Calculated properties

[optB88-vdW//rev-vdW-DF2] the reaction AlH(CH3)2* → Al(CH3)2* + H* on Al/Rh-terminated RhAl(110) precovered with 3.0 CH2CHCH2 per nm², 1.01 nm² cell (remark: this method puts whole depositions too far uphill): surface reaction energy ΔE, each adsorbate in its own cell = -0.11 eV